Ni5PtZn2 (space group I4/mmm) / DFT-r2SCAN / largest atomic magnetic moment 0.60 Bohr magnetons / saturation magnetization 0.35 T / magnitude of the spin polarization at the Fermi level 55 %
Co2AsO6 (space group C2/m) / r2SCAN+U / largest atomic magnetic moment 1.10 Bohr magnetons / saturation magnetization 0.00 T / min(E_non-FM) − EFM -1 meV per magnetic atom